Computed values

At the Boltzmann equation in PBEsol level, Cd3MnTe4 (I-42m, no. 121) (temperature: 300) shows an average fractional linewidth Γ/ω at T = 300 K from the phonon BTE with PBEsol force constants of 2.17 % and a relative contribution of phonon coherences to the lattice thermal conductivity at 300 K (BTE, PBEsol) of 1.90 %.
According to r²SCAN0, double perovskite Sr2AlTaO6 (Fm-3m) has a ΔH_f of -3.41 eV/atom.